{"compound": "Fe3C-type Pt3Si", "system": "silicon-site arsenic, 1 out of 8", "method": "r²SCAN+rVV10+SOC", "remark": "doubtful: it includes the strain energy of another functional's geometry", "substitution energy [eV]": 1.94}
{"compound": "Ta3B2", "space_group": "P4/mbm", "system": "(101) surface, 5.8 Å film", "method": "DFT-PBEsol", "density of states within about 0.2 eV of the Fermi level [states/eV per atom]": 0.556}
{"compound": "Ta2WTe6", "space_group": "C2/m", "method": "r²SCAN+D3(BJ)", "formation energy [eV/atom]": -0.29}
{"compound": "W2S3Se", "space_group": "P21/m", "system": "two-dimensional (2D) nanosheet, 2-layer slab", "method": "GLLB-SC", "calculated band gap [eV]": 1.90}
{"compound": "Ta2Se3S3", "space_group": "Pm", "method": "OFR2", "density of states within about 0.4 eV of the Fermi level [states/eV per atom]": 0.190}
{"compound": "Bi4S5Se", "space_group": "C2/m", "method": "HSE12s", "calculated smallest direct gap [eV]": 1.084}
{"compound": "copper(III) fluoride", "space_group": "C2/m", "system": "two-dimensional (2D) nanosheet, layer number N = 1", "method": "rVV10", "cleavage energy [J/m2]": 0.23}
{"compound": "Mg2Zn3Se2Te3", "space_group": "R3m", "method": "hybrid DFT (HSE06)", "calculated smallest direct gap [eV]": 1.607}